Computed values

Compound; Case; Functional; Remark; log10 of the rate of passing over the activation barrier in s⁻¹ per available site, gas reactant at 1 Torr, 25 °C; log10 of the rate of passing over the activation barrier in s⁻¹ per available site, gas reactant at 1 Torr, 250 °C; log10 of the rate of passing over the activation barrier in s⁻¹ per available site, gas reactant at 1 Torr, 600 °C
bare zinc-blende ZnS(110); etch step COF2(g) → COF (on 1 S) + F (on 1 Zn) (COF2 breaking its C-F bond), 1.22 nm² cell; transition-state theory on RPBE//r2SCAN+rVV10; "not checked against measurements; a lower path may exist"; -19.8; -10.9; -5.9